First-principles data

Compound, Symmetry, System, Functional, Remark, Result
Pt3Li2, "P-3m1, No. 164", on the lattice of Pt3Ag2, r²SCAN, -, density of electronic states g(E) within roughly 0.2 eV on either side of the Fermi level 0.316 states/eV per atom; ħω_p (directional average) 7.166 eV; intraband plasma energy for polarisation parallel to the basal plane 8.757 eV; intraband plasma energy for polarisation parallel to the c axis 0.832 eV; direction-averaged ρλ 9.641 10⁻¹⁶ Ω m²; basal-plane ρλ 6.474 10⁻¹⁶ Ω m²
RhCu2, "Fd-3m, No. 227", -, r²SCAN, -, density of electronic states g(E) within roughly 0.2 eV on either side of the Fermi level 0.938 states/eV per atom; degree of spin polarisation around E_F -68.60 %; largest atomic spin magnetic moment 0.655 Bohr magnetons
ZrZn, "P4/mmm, No. 123", -, LDA, -, density of electronic states g(E) within roughly 0.2 eV on either side of the Fermi level 0.288 states/eV per atom
TaPd2Cu, "I4/mmm, No. 139", -, WC, -, density of electronic states g(E) within roughly 0.2 eV on either side of the Fermi level 0.520 states/eV per atom; Fermi-surface average of v_F 2.740 10⁵ m/s
TaRh2Al, "P4/mmm, No. 123", -, HSE, -, density of electronic states g(E) within roughly 0.2 eV on either side of the Fermi level 0.344 states/eV per atom; Fermi-surface average of v_F 8.754 10⁵ m/s
In3GaAs2Sb2, C2/m, -, r2SCAN+SOC, -, density of electronic states g(E) within roughly 0.2 eV on either side of the Fermi level 0.483 states/eV per atom
SrRhZn, "P4/nmm, No. 129", -, GGA-PBEsol, -, density of electronic states g(E) within roughly 0.2 eV on either side of the Fermi level 0.510 states/eV per atom; modulus of rigidity (Hill average) 22.17 GPa; Young's modulus (Voigt–Reuss–Hill average) 57.91 GPa; elastic stiffness c11 88.97 GPa; elastic stiffness c12 17.23 GPa; elastic stiffness c13 44.51 GPa
Mn2CoIn, F-43m, -0.5% biaxial strain in the (111) plane, r²SCAN, not the ground state, density of electronic states g(E) within roughly 0.2 eV on either side of the Fermi level 0.759 states/eV per atom; Fermi-surface average of v_F 3.202 10⁵ m/s; degree of spin polarisation around E_F -48.12 %; largest atomic spin magnetic moment 3.794 Bohr magnetons; E_strained − E_unstrained 0.426 meV per atom; direction-averaged in-plane stress σ_ip (positive for tension) -1.083 GPa
NbO, "Pm-3m, No. 221", -, optB88-vdW, -, density of electronic states g(E) within roughly 0.2 eV on either side of the Fermi level 0.382 states/eV per atom
ZrAu, P4/nmm, -, GGA-PBEsol, -, density of electronic states g(E) within roughly 0.2 eV on either side of the Fermi level 0.522 states/eV per atom; Fermi-surface average of v_F 4.859 10⁵ m/s; ħω_p (directional average) 4.553 eV; intraband plasma energy for polarisation parallel to the basal plane 4.748 eV; intraband plasma energy for polarisation parallel to the c axis 4.136 eV; direction-averaged ρλ 13.03 10⁻¹⁶ Ω m²
Si7C, P-4m2, -1.6% biaxial strain in the (110) plane, mBEEF, -, density of electronic states g(E) within roughly 0.2 eV on either side of the Fermi level 0.022 states/eV per atom; E_strained − E_unstrained 6.373 meV per atom; direction-averaged in-plane stress σ_ip (positive for tension) -3.732 GPa
W5Mo, P-3m1, on the lattice of Ta5Mo, HSE, -, density of electronic states g(E) within roughly 0.2 eV on either side of the Fermi level 0.322 states/eV per atom